Simulation summary

1. CMo$_2$ (Pbcn, no. 60), Ir$_{i}$: optB86b-vdW on r2SCAN geometries (remark: not checked against measurements; a lower, disordered structure isn't counted) E$_{sol}$(Ir) vs. bulk Ir 5.46 eV